First-principles data

CuPt-ordered InP₀.₅As₀.₅ by r2SCAN+D3(BJ) (remark: doubtful: it includes the strain energy of another functional's geometry) -> relative total energy (P3m1 phase taken as zero) -1.18 meV/atom
ordered Ni₂Ge₀.₅Sn₀.₅ in P-6m2, #187 by PBEsol -> density of electronic states g(E) within roughly 0.2 eV on either side of the Fermi level 0.622 states/eV per atom